According to r²SCAN+SOC, CaScCu₂Ge₂(112̄0) [P3̄m1] (6.3 Å film) has a work function of 4.13 eV.